We ran r²SCAN on Y3MgRhPt2Zn2 (Amm2, #38) and found that its single-crystal elastic constant C44 is 31.1 GPa, its single-crystal elastic constant C55 is 45.6 GPa and its single-crystal elastic constant C66 is 48.5 GPa.
When BaAlNpO6 (P312, #149) is calculated with r²SCAN, the electronic band gap at the r2SCAN level without SOC is 1.29 eV.